DFT results

InO₅Sr₄ (No. 79)
functional: r2SCAN
real part of the dielectric function at 633 nm: 3.9
imaginary part of the relative permittivity at 633 nm: 0.04

UNpIr6 (P4/mmm)
functional: r2SCAN
6d orbital population per U atom (occupied states): 3.4
occupied U 6d band center relative to the Fermi level: -4.32 eV
5f orbital population per U atom (occupied states): 2.8
occupied U 5f band center relative to the Fermi level: -2.30 eV
6d orbital population per Np atom (occupied states): 3.0
occupied Np 6d band center relative to the Fermi level: -3.87 eV

MgZr4Ru5 (P4/mmm)
functional: r2SCAN
g(E_F): 0.37 per eV per atom

ZrCrB4 (Cmmm)
functional: r2SCAN
Drude plasma energy ħΩ_p: 3.04 eV
RMS Fermi velocity: 3.85 ×10⁵ m/s
ρ_0λ product: 22.0 ×10⁻¹⁶ Ω m²
lowest free-carrier plasma energy: 2.54 eV
ħω_p (max): 3.37 eV
ρ × λ (best axis): 19.4 ×10⁻¹⁶ Ω m²